First-principles data

amorphous Ga-Zn oxide (Ga:Zn = 2:1), Zn atom (bonded to 4 O at 1.91 to 2.03 Å) (the higher in coupling of 2 such), defect-free, quenched sample 4
functional: HSE06 on r2SCAN geometries
remark: such values missed their lab check; a learned potential made the glass
⁶⁷Zn quadrupolar coupling constant C_Q: 24.2 MHz

(0001) surface of α-Al2O3, hydroxylated with 15.3 bridging OH per nm², reaction O-H* + Pt(acac)2 → O-Pt(acac)* + Hacac (first ligand exchange), cell area 1.37 nm²
functional: transition-state theory on HSE06-D3(BJ)//r2SCAN+rVV10
remark: r2SCAN+rVV10 missed its lab check on barriers
base-10 log of the elementary-step rate constant, in s⁻¹, from the adsorbed initial state at 100 °C: -14.1
base-10 log of the elementary-step rate constant, in s⁻¹, from the adsorbed initial state at 200 °C: -8.3
base-10 log of the elementary-step rate constant, in s⁻¹, from the adsorbed initial state at 300 °C: -4.5
base-10 log of the elementary-step rate constant, in s⁻¹, from the adsorbed initial state at 400 °C: -1.9

B3-type AlN with cation-site occupancies of 4.17% Ga and 4.17% Y, 0 GPa, Al44Ga2Y2N48 quasirandom supercell, single configuration
functional: r2SCAN+rVV10
remark: not checked against measurements
E − Ewz: 51.2 meV per formula unit

atomic H adsorbed on Ir(111) precovered with 3.7 N per nm², 1.61 nm² cell
functional: RPBE//rev-vdW-DF2
remark: the same calculation in rev-vdW-DF2 missed its lab check on clean surfaces; the clean surface's cell may differ in width
coverage-induced change in adsorption energy from the clean surface (positive if weaker): 0.06 eV

CH3Br* dissociation to CH3* + Br* over Si-terminated HfSi(210) (lattice constants b < c < a)
functional: harmonic transition-state theory on optB88-vdW//rev-vdW-DF2
remark: the same calculation in rev-vdW-DF2 missed its lab check on barriers
log₁₀ of the forward rate constant kf (s⁻¹) at 200 °C: 7.0
log₁₀ of the forward rate constant kf (s⁻¹) at 300 °C: 7.9
log₁₀ of the forward rate constant kf (s⁻¹) at 400 °C: 8.6
log10 of the backward rate constant in site⁻¹ s⁻¹ at 300 °C and unit coverages: -2.3
reactive sticking coefficient at 300 °C (log10): -0.2

SiH2I2/CoSi(100) adsorption system (Co/Si-terminated, 3.4 CO/nm² preadsorbed), supercell area of 1.17 nm²
functional: RPBE//rev-vdW-DF2
remark: the same calculation in rev-vdW-DF2 missed its lab check on clean surfaces; an adsorbed state may be short-lived; an adsorbate has partly split; it may split as it lands
coverage-induced change in adsorption energy from the clean surface (positive if weaker): 0.12 eV

aqueous oxidation of the Si-H bond of Si(OH)3-H by peracetic acid with HF, 3 extra waters included explicitly, relative to the preassociated etchant at 1 M, multistep oxidation path
functional: PBE0-D3(BJ)/SMD//B3LYP-D4
remark: this method missed its lab check; the change with temperature is unreliable
log10 of the per-bond transition state theory rate in s⁻¹ at 80 °C with 1 M preformed etchant complex: -0.7

Ni adatom at a close-packed Ag(100) step
functional: transition-state theory on r2SCAN+rVV10
remark: this method missed its lab check on barriers; the adatom is metastable, as it's lower once it enters or rearranges the surface; functionals disagree on its spin
hopping rate per path for step descent at 25 °C: 0.0059 s⁻¹
hopping rate per path for step descent at 100 °C: 5.7 s⁻¹
hopping rate per path for step descent at 250 °C: 15000 s⁻¹
hopping rate per path for step descent at 400 °C: 1.1e+06 s⁻¹

RuCl3(ads) → RuCl2(ads) + Cl(ads) on RuAl(110) with mixed Al/Ru termination
functional: rev-vdW-DF2
remark: this method puts whole depositions too far uphill
reaction energy with each species adsorbed separately: -0.45 eV

the reaction MoHCp2* → MoCp2* + H* on Si-terminated hexagonal MoSi2(10-11)
functional: rev-vdW-DF2
remark: this method missed its lab check; the surface itself rearranges
barrier height from the adsorbed reactant to the transition state: 0.31 eV

sphalerite-type CdTe, H_i–V_Te pair, charge -1, atom: Cd with 1 Cd at 2.77 Å and 3 Te at 2.94 to 3.25 Å, 2.2 Å from the defect
functional: r2SCAN ΔSCF
remark: such values missed their lab check, which had only other elements
Cd 3d binding energy shift with respect to the pristine bulk: -0.62 eV
initial-state Cd 3d binding-energy shift with respect to the pristine crystal: -0.57 eV
screening contribution to the Cd 3d binding-energy shift with respect to the pristine crystal: -0.05 eV

cubic SiC (3C, F-43m) doped with 7.6×10²⁰ cm⁻³ S (1.56% of the Si sites), neutral dopants in a periodic supercell, lattice constants fixed at the undoped r2SCAN values, -43m site symmetry, without SOC
functional: LAK on r2SCAN geometries
remark: not checked against measurements; another form is close in energy, and other methods may prefer it
band velocity renormalization v/v_undoped at the Fermi surface (corrected for Brillouin-zone folding): 0.93
fraction of spectral weight remaining in the unfolded band at the Fermi surface (FS): 81 %
relative S weight in the band's Fermi-surface states: 12 %
host band weight on the substitution site before doping (at the Fermi surface): 1.2 %